At the DFT-r2SCAN level, Sr2RhPtIn4 in Amm2 shows an average Bader volume per Sr atom of 19.6 Å^3, an average Bader volume per Rh atom of 24.8 Å^3, an average Bader volume per Pt atom of 27.9 Å^3 and an average Bader volume per In atom of 25.8 Å^3.
At the DFT-r2SCAN level, ZnInAlS4 in I-4 shows an average Bader volume per Zn atom of 13.3 Å^3, an average Bader volume per In atom of 18.6 Å^3, an average Bader volume per Al atom of 5.2 Å^3 and an average Bader volume per S atom of 30.5 Å^3.